Crystal; Symmetry; Case; Theory; Result
L10 FePd; -; H interstitial defect (H_i); DFT-r2SCAN; "binding energy of one added H atom -0.22 eV; volume that one added H atom takes up 1.7 Å³; change of the cell's net moment with one H atom added -0.30 μB; net moment lost on adding one H atom 0.30 μB"
LiBeSb; P6_3mc; H interstitial defect (H_i); r2SCAN+rVV10; "binding energy of one added H atom -1.18 eV; volume that one added H atom takes up 11.0 Å³; change of the cell's net moment with one H atom added 0.00 μB"